DFT results

evGW@r²SCAN run on andalusite (Al2SiO5), P = 8 GPa finished: energy at which optical absorption first reaches 10 per micrometre = 10.41 eV, reflectance at 589 nm = 4.455 %, n(589 nm) = 1.535, optical constant k at λ = 589 nm = 0.000, n(193 nm) = 1.606, optical constant k at λ = 193 nm = 0.000; vs experiment: Al2SiO5 (andalusite, Pnnm) at ambient pressure: refractive index = 1.64 (at 589 nm)
DFT (r2SCAN) run on CdHgSn2S4 in I-42m finished: volume = 29.7 A^3/atom
hybrid DFT (HSE06) run on tetragonal GaTlLi2Se4 in I-42m, no. 121, sheared by +4.5% between the [001] and [110] axes finished: theoretical energy band gap = 1.54 eV
PET-MAD-S 1.6 (machine-learned potential) run on trigonal Zn7HgS7Se in P3m1, no. 156 finished: GH = 29.71 GPa, VRH Young's modulus = 78.09 GPa, elastic modulus C11 = 109.6 GPa, elastic modulus C12 = 52.52 GPa, elastic modulus C13 = 42.87 GPa, elastic modulus C33 = 136.0 GPa
DFT-PBEsol run on tetragonal Al2YLaO6 in P4/mmm, no. 123 (remark: doubtful) finished: reciprocal of the direction-averaged inverse hole effective mass = 0.836 mₑ
MACE-MPA-0+D3(BJ) (machine-learned potential) run on orthorhombic zirconium pentatelluride in Cmcm, no. 63 finished: volume = 32.8 A^3/atom
PBEsol+DMFT run on cubic VMn in Pm-3m, no. 221 finished: maximum dynamically screened moment of a d shell in the paramagnetic state = 0.076 μ_B, largest instantaneous d-electron local moment = 1.865 μ_B, quasi-particle mass in units of the bare band mass = 1.237
DFT-PBEsol run on FeVAs2O8F2 in P-1 finished: net spin moment = 0.36 Bohr magnetons per atom